[r2SCAN, harmonic] Zn16Ti7GeO32 (space group C2): lowest zone-center optical phonon frequency from r2SCAN (imaginary modes shown as negative) = 87 cm^-1, highest Γ-point phonon frequency without LO-TO splitting (r2SCAN) = 716 cm^-1, lowest r2SCAN vibrational frequency among modes that double the unit cell (negative for an imaginary mode) = 66 cm^-1, r²SCAN minimum phonon frequency (negative if imaginary, otherwise set to 0) = 0 cm^-1, r²SCAN maximum phonon frequency ω_max = 728 cm^-1, r2SCAN phonon frequency averaged over all modes = 344 cm^-1